Calculated properties

| Formula | Space group | Case | Method | Remark | Distance from the Ca atom to its nearest neighbour, N (charge +2) [Å] | Displacement of the Ca atom from the lattice site (charge +2) [Å] | Distance from the Ca atom to its nearest neighbour, N (charge +1) [Å] | Displacement of the Ca atom from the lattice site (charge +1) [Å] | Distance from the Ca atom to its nearest neighbour, N (charge 0) [Å] | Displacement of the Ca atom from the lattice site (charge 0) [Å] |
|---|---|---|---|---|---|---|---|---|---|---|
| BN | F-43m | Ca on B's site | DD-RSH-CAM | this charge state isn't settled | 1.95 | 0.22 | 1.93 | 0.27 | 1.91 | 0.21 |